Calculated properties

Q: What does r2SCAN meta-GGA give for the (311) surface of TiN [Fm-3m] (15.3 Å slab, with a stepped cut in a cell of 5.18 × 5.98 Å at 107°, for the outermost N atom) (remark: r2SCAN probably overstates the clean faces' magnetism)?
A: The Bader charge is -1.48 e and the shortest N-Ti distance is 1.915 Å.

Q: What does r2SCAN meta-GGA give for the (311) facet of Si (silicon) [#227] (step-cut slab, t = 18.0 Å, 2D cell parameters 7.69 Å, 13.33 Å and 73°, on one side, Si at 0.74 Å inward of the atom nearest the vacuum)?
A: The Bader charge is -0.38 e and the shortest Si-Si distance is 2.27 Å.

Task: estimate the r2SCAN meta-GGA result for the (110) facet of PbTe (lead telluride) [#225] (step-cut slab, t = 16.2 Å, 2D cell 6.54 × 9.24 Å, Te atom nearest the vacuum).
Answer: Bader charge -0.74 e and shortest Te-Pb distance 3.07 Å

Task: estimate the r2SCAN meta-GGA result for the (111) surface of NiAl [Pm-3m] (16.5 Å slab, with a stepped cut in a cell of 4.05 × 7.01 Å, for the Al atom 0.46 Å below the outermost atom).
Answer: Bader charge 1.51 e and shortest Al-Ni distance 2.404 Å

Q: What does r2SCAN meta-GGA give for the (111) facet of RuAl (ruthenium aluminide) [#221] (15.5 Å slab model cleaved along a stepped path, 4.22 Å by 7.30 Å cell, Al atom 0.54 Å deeper than the atom nearest the vacuum) (remark: r2SCAN probably overstates the clean faces' magnetism)?
A: The Bader charge is 1.60 e, the shortest Al-Ru distance is 2.465 Å and the atomic magnetic moment is 0.02 μB.

Q: What does r2SCAN meta-GGA give for the (111) facet of NaCl (sodium chloride) [#225] (step-cut slab, t = 16.2 Å, 2D cell parameters 7.92 Å, 7.92 Å and 60°, on one side, Na at 1.66 Å inward of the atom nearest the vacuum) (remark: may depend on the slab's thickness)?
A: The Bader charge is 0.88 e and the shortest Na-Cl distance is 2.642 Å.

Task: estimate the r2SCAN meta-GGA result for the (100) surface of RuSi [Pm-3m] (17.5 Å slab, with a stepped cut in a cell of 4.12 × 4.12 Å, for the Ru atom 1.18 Å below the outermost atom) (remark: r2SCAN probably overstates the clean faces' magnetism).
Answer: Bader charge -0.91 e and shortest Ru-Si distance 2.376 Å

Q: What does r2SCAN meta-GGA give for the (211) surface of MgO [Fm-3m] (15.4 Å slab, with a stepped cut in a cell of 5.93 × 7.27 Å, for the Mg atom 1.45 Å below the outermost atom)?
A: The Bader charge is 1.66 e and the shortest Mg-O distance is 2.037 Å.

Task: estimate the r2SCAN meta-GGA result for the (100) facet of TaN (tantalum nitride) [#225] (15.4 Å slab, cut between atomic planes 2.20 Å apart, with Ta and N outermost on both sides, reconstructed in a cell of 4.40 × 4.40 Å, for the outermost N atom) (remark: in r2SCAN the structure is unstable, or nearly so, even before it's strained; may depend on the slab's thickness; r2SCAN probably overstates the clean faces' magnetism).
Answer: Bader charge -1.76 e and shortest N-Ta distance 2.222 Å

Q: What does r2SCAN meta-GGA give for the (110) surface of HfN [Fm-3m] (16.0 Å slab, with a stepped cut in a cell of 4.52 × 6.40 Å, for the Hf atom 1.53 Å below the outermost atom) (remark: r2SCAN probably overstates the clean faces' magnetism)?
A: The Bader charge is 1.75 e, the shortest Hf-N distance is 2.189 Å and the atomic magnetic moment is 0.18 μB.

Task: estimate the r2SCAN meta-GGA result for the (310) surface of Al [Fm-3m] (15.8 Å slab, with a stepped cut in a cell of 6.31 × 7.98 Å, for the Al atom 0.54 Å below the outermost atom).
Answer: Bader charge -0.02 e, shortest Al-Al distance (the lower of its 2 distinct values) 2.723 Å and shortest Al-Al distance (the higher of its 2 distinct values) 2.726 Å

Task: estimate the r2SCAN meta-GGA result for the (110) surface of LiF [Fm-3m] (15.5 Å slab, with a stepped cut in a cell of 3.99 × 5.64 Å, for the Li atom 1.39 Å below the outermost atom).
Answer: Bader charge 0.91 e and shortest Li-F distance 1.917 Å

Task: estimate the r2SCAN meta-GGA result for the (01-12) facet of AlN (aluminum nitride) [#186] (18.3 Å WZ slab, stepped termination (2D cell 6.21 Å, 7.96 Å, 67°), N site 1.19 Å inward of one face's outermost atom) (remark: may depend on the slab's thickness).
Answer: Bader charge -2.39 e and shortest N-Al distance 1.845 Å

Q: What does r2SCAN meta-GGA give for the (100) facet of AuAl2 (purple plague) [#225] (fluorite-type structure, 18.0 Å slab, with a stepped cut in a cell of 4.25 × 8.49 Å, for the outermost Au atom)?
A: The Bader charge is -1.80 e and the shortest Au-Al distance is 2.457 Å.

Q: What does r2SCAN meta-GGA give for the (100) surface of MoSi2 [I4/mmm] (C11b structure, 16.0 Å slab, with a stepped cut in a cell of 3.20 × 15.63 Å, for the Si atom 0.03 Å below the outermost atom)?
A: The Bader charge is -0.14 e and the shortest Si-Si distance is 2.496 Å.

Q: What does r2SCAN meta-GGA give for the (111) facet of TaC (tantalum carbide) [#225] (step-cut slab, t = 15.5 Å, 2D cell parameters 6.31 Å, 6.31 Å and 60°, on one side, C at 2.31 Å inward of the atom nearest the vacuum)?
A: The Bader charge is -1.72 e and the shortest C-Ta distance is 2.078 Å.

Q: What does r2SCAN meta-GGA give for the (311) facet of TiC (titanium carbide) [#225] (15.7 Å slab, cut between atomic planes 0.65 Å apart, with C outermost on one side and Ti on the other, reconstructed in a cell of 5.30 × 6.12 Å at 107°, on the side cut with C outermost, for the outermost C atom) (remark: may depend on the slab's thickness; r2SCAN probably overstates the clean faces' magnetism)?
A: The Bader charge is -0.62 e, the shortest C-C distance is 1.335 Å and the atomic magnetic moment is 0.00 μB.

Q: What does r2SCAN meta-GGA give for the (111) surface of RhAl [Pm-3m] (15.5 Å slab, with a stepped cut in a cell of 4.21 × 7.29 Å, for the Al atom 0.66 Å below the outermost atom)?
A: The Bader charge is 1.61 e and the shortest Al-Rh distance is 2.491 Å.

Task: estimate the r2SCAN meta-GGA result for the (110) facet of BaF2 (barium fluoride) [#225] (fluorite-type structure, 15.3 Å slab, with a stepped cut in a cell of 4.38 × 12.39 Å, for the Ba atom 2.14 Å below the outermost atom).
Answer: Bader charge 1.72 e and shortest Ba-F distance 2.594 Å

Q: What does r2SCAN meta-GGA give for the (001) facet of HfO2 (hafnium oxide) [#14] (baddeleyite structure, axes a < b < c, β = 100°, 15.6 Å slab, cut between atomic planes 0.21 Å apart, with O outermost on both sides, reconstructed in a cell of 5.11 × 10.36 Å, on one of the slab's two faces, for the O atom 0.34 Å below the outermost atom)?
A: The Bader charge is -1.26 e and the shortest O-Hf distance is 1.942 Å.